First-principles data

According to HSE06 on r2SCAN+rVV10 geometries, a substrate-free Hf0.5Zr0.5O2 film with a thickness of 8 cation layers, cut parallel to the (011) plane of the polar Pca21 crystal (polar axis c, Hf and Zr in alternate planes, with 1 × (O replaced by N on the positive face and H⁺ added on the negative face) per 37 Å² cell) (remark: not checked against measurements; the bare film is only metastable) has a reaction energy per pair of surface charges added to the bare film, consuming NH3 and releasing H2O (negative = favorable) of 0.484 eV. At the one-shot HSE06 on r2SCAN+rVV10 orbitals and geometries level, a free-standing (001) film of 3 cation layers cut from polar orthorhombic (Pca21) HfO2 (polar axis c, with 1 × (F⁻ added on the positive face and O replaced by F on the negative face) per 26 Å² cell) (remark: not checked against measurements; the bare film is only metastable) shows a reaction energy per pair of surface charges added to the bare film, consuming HF and releasing H2O (negative = favorable) of -3.967 eV and an ionisation potential shift relative to the clean slab (measured from the bulk valence band maximum, averaged over the two faces) of -0.07 eV.